Simulation summary

Within rev-vdW-DF2 with spin-orbit coupling, a 3-layer stack of BN in Ab Bc Ca stacking (stacking read from the bottom up, capitals denote anions, electrostatically doped in a symmetric double-gate geometry, carrier temperature 300 K, ions clamped) (remark: not checked against measurements; rough if the carriers fill a light pocket) is found to have a Fermi level relative to the valence band maximum at a hole density of 3×10¹³ cm⁻² of 0 meV, a Fermi level relative to the valence band maximum at a hole density of 1×10¹³ cm⁻² of 26 meV and a Fermi level relative to the valence band maximum at a hole density of 0.3×10¹³ cm⁻² of 54 meV.